PdNi₃GeSi(112̄0) (P3m1), t_film = 4.0 Å / HSE06 hybrid DFT / calculated band gap 0.0 eV
trinickel phosphide (Ni₃P), (001) thin film, about 10 Å thick, with cobalt in place of the outermost nickel / HISS / calculated band gap 0.0 eV
Pd-Au-Al compound PdAu₃Al (C2/m) / HISS / calculated band gap 0.0 eV
Hf-Zr compound HfZr₂ (Cmcm), (001) slab, t_film = 10.1 Å / r2SCAN meta-GGA / calculated band gap 0.0 eV [measured: bulk HfZr2 (phase not stated): band gap 0 eV (a metal, no gap)]
Hf-Ag-Zn compound HfAgZn, (112̄0) thin film, thickness: approx. 9 Å / HSE06 hybrid DFT / calculated band gap 0.0 eV
Ba₂Sc₂Au₂TeSe₅ (Pm) / N12-SX / calculated band gap 1.1 eV
barium iridium aluminum oxide BaIrAlO₆ (P312), (112̄0) slab, t_film = 5.1 Å / HSEsol / calculated band gap 2.2 eV
hafnium platinum oxide HfPt₂O₆ (P3̄1m), (101̄0) slab, t_film = 13.5 Å / r2SCAN meta-GGA / calculated band gap 0.0 eV
HgGa4Sb4Te (Cm) / HSE06 hybrid DFT / calculated band gap 0.5 eV
V4Cr2Mn3 (P-3m1), (11-20) surface, 8.0 Å film / HSE06 hybrid DFT / calculated band gap 0.0 eV
niobium telluride Nb₃Te₂ (I4/mmm) / DFT-LDA / calculated band gap 0.0 eV
Sr-Li-Au-Sn compound Sr₃LiAu₂Sn₃ (R32) / HSEsol+SOC / calculated band gap 0.0 eV